First-principles data

We ran DFT (r2SCAN) on trigonal Bi2Te [P-3m1] and found that its volume per atom is 36.2 Å³ per atom.
We ran DFT (r2SCAN) on CuGaBr4 [P-42c] and found that its volume per atom is 29.6 Å³ per atom.